Computed values

Formula & Symmetry & System & Method & Remark & Result \\
\hline
a-SiO_x with x = 1.75 (simulation cell: Si$_{40}$O$_{70}$) & - & reaction Si-O + HBr → Si-Br + H-O of one molecule with one Si-O bond, one typical bond, r = 1.63 Å, θ(Si–O–Si) = 137°, nearest neighbors of attacked Si: 4 O, of leaving O: 2 Si & transition-state theory on r²SCAN+rVV10 & not checked against measurements; the glass is a bond-switching model; rough, as the saddle's unstable mode wasn't resolved; no tunnelling or back reaction & log₁₀ A (pre-exponential factor A in s⁻¹, with zero-point correction, 900 °C) 11.5 \\
Pt2Si & I4/mmm & free-standing 1.83 nm thick (112) film, 9 atomic layers & PBEsol on rescaled r²SCAN geometries & this method missed its lab check on elements' work functions & Φ 5.30 eV \\
C on Si's site near the interface of SiO2 on Si0.75Ge0.25(001) strained to Si & - & layer: amorphous SiO$_{2}$, distance from interface 1: 1.1 Å, bonded atoms: 4 O & HISS & one site in one model; shallow levels aren't counted & defect charge q stable over the whole Si$_{0.75}$Ge$_{0.25}$ bandgap 0.00 e \\
MgO & Fm-3m & Li on Mg's site next to N on O's site, charge 0, spin 1, about C2v symmetry & DD-PBE0 on HSE06 geometries & such values missed their lab check; not corrected for spin contamination; values under 150 MHz may be the supercell's & spin-spin contribution to the zero-field splitting D 42420 MHz; absolute value of the rhombic ZFS parameter E (spin-spin part) 132 MHz \\
slab of Si(110) whose top-layer atoms are each capped with one H & - & etch step (*Si)(*SiH)2Si• + CH3Cl(g) → (*Si)(*SiH)2SiCl + CH3(g) (the dangling bond taking Cl from CH3Cl), lateral cell size: 1.25 nm² & rev-vdW-DF2//r²SCAN+rVV10 & not checked against measurements & adsorption energy of the pre-reaction complex (negative if exothermic) -0.21 eV; ΔE (separated reactants → separated products) -0.38 eV; ΔE (separated reactants → adsorbed products) -0.49 eV; desorption energy of the gas-phase product 0.11 eV \\
monoclinic hafnium dioxide & - & pair made of Hf-site Ca and an O vacancy, charge +1, spin 1/2, on the O site with 3 Hf at a mean 2.08 Å, about C1 symmetry, nucleus: O with 3 Hf at 2.02 to 2.15 Å, 2.93 Å from the atom with the most spin & r²SCAN on HSE06 geometries & this charge is never the stable one; in a test radical the isotropic part was over 25% off the all-electron value & ¹⁷O A$_{iso}$ -5.03 MHz; anisotropic ¹⁷O hyperfine coupling constant b (A∥ = a + 2b) -5.52 MHz \\
gas-phase ligand-exchange reaction MoO$_{2}$Cl$_{2}$ + BBr$_{3}$ → MoO$_{2}$BrCl + BBr$_{2}$Cl & - & - & r²SCAN-D4//ωB97X-D3(BJ) & not checked against measurements & enthalpy of the singlet transition state for step 2 of 2 relative to the separated reactants at 298 K 24.9 kJ/mol \\
Y/1H-MoTe$_{2}$ free-standing monolayer with one Te2 double vacancy, both Te atoms of a column removed (one Y atom) & - & - & RPBE on r²SCAN+rVV10 geometries & the same calculation in r2SCAN+rVV10 missed its lab check; at its deepest site the atom has taken the place of one Mo, which it pushed off & E$_{ads}$ at the most favorable site, referenced to the isolated atom, positive for binding 3.96 eV; lowest-energy-site energy with respect to an adatom on the pristine monolayer -2.65 eV \\
c-boron nitride & - & pair made of B-site C and N-site C, charge +1, spin 1/2, about Cs symmetry, nucleus: C with 1 C at 1.50 Å and 3 B at 1.59 to 1.72 Å, part of the defect and with the most spin & PBEsol on HSE06 geometries & - & A$_{iso}$(¹³C) 8.77 MHz; dipolar part of the ¹³C hyperfine interaction, (A∥ − A$_{iso}$)/2 22.5 MHz; Voronoi atomic spin population ρ 0.191 electrons \\
molybdenum & Im$\bar{3}$m & randomly distributed substitutional Cr on Mo sites, concentration of 25.0 per 100 lattice sites, magnetic moments initialized parallel & DFT-PBEsol & from only two cells & g(E$_{F}$), electronic density of states per atom at the Fermi level 0.64 states/(eV atom) \\
amorphous SiBCN with 8 at.% H (Si$_{28}$B$_{24}$N$_{54}$C$_{8}$H$_{10}$ model) & - & reaction B-C + CH3OH → B-OCH3 + H-C of one molecule with one B-C bond, one representative bond, d(B–C) = 1.6 Å, attacked B bound to 2 N + 1 C, leaving C to 2 B + 2 Si, angles to the bond at C = 92°, 118°, 121° & r²SCAN+rVV10 & barely checked against measurements; the glass is a bond-switching model; this glass's gap and easiest reactions may be those of defects; probably about 0.2 eV too low, to judge by coupled cluster on molecules & relative TS energy ΔE$_{TS}$ (w.r.t. the gas-phase reactant and guest-free glass) 2.37 eV \\
substitutional Y on the W site with an adjacent H adatom in freestanding single-layer 2H-WS$_{2}$ & - & - & DFT-HSE06 & the same atoms are lower as another defect; such sites, shapes and spins missed their lab check & atomic charge of Y by Bader partitioning, total charge 0 1.76 e; H–S bond length to the nearest neighbor (q = 0) 1.35 angstrom; perpendicular height of the H atom above the sheet's outermost atomic plane for q = 0 1.19 angstrom; atomic charge of H by Bader partitioning, total charge 0 0.08 e; net spin magnetic moment (q = -1) 1 μB; Y–S bond length to the nearest neighbor (q = -1) 2.58 angstrom \\
initially bare Cu(111) after adding 9.1 Cl per nm² & - & one impact of a neutral 15 eV Ar atom, perpendicular incidence, path 0.84 Å from Cl lying 1.6 Å above the top and 0.17 Å from Cu lying 0.4 Å below the top, slab temperature 0 K & PBEsol on r²SCAN geometries & not checked against measurements; the adsorbed layer starts crowded, so much of this may come from its strain's release; a longer run might end differently; one trajectory, not a mean & ΔE from the pre-impact slab and free projectile to the relaxed slab and everything that left it, at rest -1.85 eV \\
amorphous gallium-zinc oxide (2:1 Ga:Zn) & - & Ga atom (bonded to 4 O at 1.83 to 1.88 Å) (the lower in coupling of 2 such), quenched structure 8, no defects & HSE06 on r²SCAN geometries & such values missed their lab check; a learned potential made the glass & C_Q(⁷¹Ga) 10.1 MHz \\
diamond (carbon) & - & Ti on a lattice site, charge-neutral & PBEsol (partly with r²SCAN force constants) + T-matrix & not checked against measurements; from a small supercell, whose images affect the defect strongly & lowest-lying phonon scattering resonance frequency, phase-shift derived, sharp or broad 7.8 THz \\
freestanding (101)-oriented ZrO$_{2}$ thin film 8 cation layers thick, cut from the ferroelectric orthorhombic Pca2_1 phase & - & polar along c, each face carrying 3 H$_{2}$O per 37 Å² surface cell & PBEsol on r²SCAN+rVV10 geometries & not checked against measurements; includes the effect of the field from its faces' net charge; it may have no barrier to the lower form; only metastable & slab energy in excess of the bulk crystal and free H$_{2}$O at 0 K, divided by the total area of both surfaces -0.050 J/m^2; formation energy relative to monoclinic P21/c bulk and gas-phase H$_{2}$O at 0 K 37.8 meV per cation \\